compound & symmetry & case & theory & remark & result \\
\hline
Ag$_2$Ga$_2$SeS$_3$ & C2, no. 5 & V$_\text{Ag}$, growth conditions most conducive to defect formation & r2SCAN with HSE06 band edges & - & defect formation energy of the 0 charge state for E$_F$ at the valence band edge 1.02 eV; defect formation energy of the -1 charge state for E$_F$ at the valence band edge 1.10 eV \\
HoPdBi & F-43m & interstitial H & hybrid DFT (HSE06) & 4f levels left out & acceptor ionization energy (0/-1) 0.00 eV; trap depth E$_c$ − E$_t$ (0/-1) 0.14 eV \\